GGA-PBE gives Sc2GeSiO7 in No. 8 a shortest bond length from Sc to its first coordination sphere of 2.069 Å and a first-shell Sc bond distance (max.) of 2.251 Å.

GGA-PBE gives Y2Sc3InN6 in No. 8 a shortest bond length from Sc to its first coordination sphere of 2.253 Å and a first-shell Sc bond distance (max.) of 2.379 Å.

GGA-PBE predicts that Y3Sc4InN8 in No. 6 has a shortest bond length from Sc to its first coordination sphere of 2.218 Å and a first-shell Sc bond distance (max.) of 2.446 Å.

GGA-PBE gives Sc7InN8 in C2/m a shortest bond length from Sc to its first coordination sphere of 2.197 Å and a first-shell Sc bond distance (max.) of 2.287 Å.

GGA-PBEsol predicts that ScTaO4 in No. 7 has a shortest bond length from Sc to its first coordination sphere of 2.064 Å and a first-shell Sc bond distance (max.) of 2.241 Å.

GGA-PBE gives ScInN2 in No. 12 a shortest bond length from Sc to its first coordination sphere of 2.247 Å and a first-shell Sc bond distance (max.) of 2.323 Å.

GGA-PBEsol gives ScGa3O6 in No. 8 a shortest bond length from Sc to its first coordination sphere of 1.974 Å and a first-shell Sc bond distance (max.) of 2.325 Å.

GGA-PBEsol predicts that LuLa4Sc3Si4 in No. 12 has a shortest bond length from Sc to its first coordination sphere of 2.862 Å and a first-shell Sc bond distance (max.) of 3.049 Å.

GGA-PBE predicts that Y2Sc2AlIn3N8 in No. 3 has a shortest bond length from Sc to its first coordination sphere of 2.209 Å and a first-shell Sc bond distance (max.) of 2.349 Å.

r²SCAN gives Y2ScAlN4 in No. 10 a shortest bond length from Sc to its first coordination sphere of 2.253 Å and a first-shell Sc bond distance (max.) of 2.288 Å.

GGA-PBEsol gives YScTa2O8 in No. 3 a shortest bond length from Sc to its first coordination sphere of 2.103 Å and a first-shell Sc bond distance (max.) of 2.189 Å.

GGA-PBEsol predicts that Sc4InN5 in No. 12 has a shortest bond length from Sc to its first coordination sphere of 2.186 Å and a first-shell Sc bond distance (max.) of 2.269 Å.